Crystal	System	Theory	Remark	Result
H3PO4-assisted hydrolysis of the Si–Si bond in the silicon cluster model Si(OH)3-SiH3 in aqueous solution	3 additional explicit water molecules, 1 M etchant, associative mechanism	PBE0-D3(BJ)/SMD//B3LYP-D4	this method missed its lab check	Gibbs energy of the intermediate relative to the separated reactants (adduct, 25 °C) 62.7 kJ/mol
aqueous cleavage of the Zn-O bond of Zn(OH)(H2O)2-OZn(OH)(H2O)2 (a cluster model of an oxide of In, Ga, Zn or Sn, such as IGZO or ITO) by HF with H3O⁺	3 additional explicit water molecules, 1 M preassociated etchant, incoming ligand binds to the metal first	r2SCAN-D4/SMD//B3LYP-D4	this method missed its lab check; includes the metal's uptake of water; the metal may hold too few waters; forms with a further bridge, which can be much lower, were left out	Gibbs energy of the intermediate relative to the separated reactants (with the bond whole and a new group other than water on the metal, 25 °C) -104.9 kJ/mol
breaking of the Y-O bond in a cluster model of Y2O3, YF2(H2O)-OY(OH)2(H2O), on reaction with HCl in the aqueous phase	3 additional explicit water molecules, 1 M preassociated etchant, incoming ligand binds to the metal first	LC-ωPBE-D3(BJ)/SMD//B3LYP-D4	this method missed its lab check; includes the metal's uptake of water; the metal may hold too few waters; forms with a further bridge, which can be much lower, were left out	Gibbs energy of the intermediate relative to the separated reactants (with the bond whole and a new group other than water on the metal, 25 °C) -144.3 kJ/mol; Gibbs energy of the product complex relative to the separated reactants (25 °C) -106.7 kJ/mol
the aqueous cleavage of the Si-H bond of SiH(SiH3)2-H (a cluster model of silicon) by F⁻	no further explicit waters, etchant at 1 mol/L, associative path	LC-ωPBE-D3(BJ)/SMD//B3LYP-D4	this method missed its lab check; with so few waters the separated reactants lie too high, so the etchant seems too reactive	Gibbs energy of the intermediate relative to the separated reactants (adduct, 25 °C) -11.9 kJ/mol; Gibbs energy of the product complex relative to the separated reactants (25 °C) 75.8 kJ/mol
aqueous cleavage of the Si-O bond of Si(OH)2-O in the ring Si(OH)2O(Si(OH)2O) (a cluster model of strained SiO2) by HF with H3O⁺	3 more waters included explicitly, 1 mol dm⁻³ etchant with its components already associated, proceeds associatively	PBE0-D3(BJ)/SMD//B3LYP-D4	this method missed its lab check	Gibbs energy of the intermediate relative to the separated reactants (adduct, 25 °C) -8.1 kJ/mol
aqueous-phase scission of the molybdenum–oxygen bond in MoO2(OH)-OMoO2OH (a molecular model for MoO3) by the F⁻ ion	with 3 extra explicit water molecules and 1 M etchant, route where the new group first attaches to the metal	LC-ωPBE-D3(BJ)/SMD//B3LYP-D4	this method missed its lab check; includes the metal's uptake of water; the metal may hold too few waters; forms with a further bridge, which can be much lower, were left out	Gibbs energy of the intermediate relative to the separated reactants (with the bond whole and a new group other than water on the metal, 25 °C) -42.0 kJ/mol; Gibbs energy of the second transition state relative to the separated reactants (Mo-O breaks and H transfer, 25 °C) -10.1 kJ/mol; Gibbs energy of the product complex relative to the separated reactants (25 °C) -19.3 kJ/mol